bare Co(0001) versus amorphous SiO2 with 4.1 OH per nm², initial uptake of WF6 with no inhibitor, precursor at 10 Pa by transition-state theory on rev-vdW-DF2//r²SCAN+rVV10 (no better than guessing on published processes) (remark: this method missed its lab check on sticking probabilities; first steps on ideal surfaces, not a film's selectivity; one patch of a glass that a learned potential made; the limits are for a further step that takes 1 s or no time; the slab has a lower form; this approach missed its lab check on selectivity; uptake on Co(0001) may be too high) => lower limit of log10 of the uptake-rate ratio Co(0001)/SiO$_2$ at 250 °C -5.6, lower limit of log10 of the uptake-rate ratio Co(0001)/SiO$_2$ at 400 °C -7.0, lower limit of log10 of the uptake-rate ratio Co(0001)/SiO$_2$ at 550 °C -7.8, upper end of the range of log10(rate on Co(0001) / rate on SiO$_2$) for uptake at 250 °C 3.8, upper end of the range of log10(rate on Co(0001) / rate on SiO$_2$) for uptake at 400 °C 3.2, upper end of the range of log10(rate on Co(0001) / rate on SiO$_2$) for uptake at 550 °C 2.8